Within BEEF-vdW on rescaled rev-vdW-DF2 geometries, outward diffusion of fluorine at the Mo/Si-terminated tetragonal MoSi2(110) surface (1.9 F atoms/nm² coverage, out of the favoured site 2.15 to 4.3 Å below the surface into the favoured surface site) (remark: not checked against measurements; metastable, as a structure with a displaced host atom lies over 1 eV lower; the saddle leads to a state with a displaced host atom; not the effective barrier, as the route passes a lower minimum that would trap the atom) is found to have a saddle-point energy relative to the initial site, ZPE not included of 0.01 eV.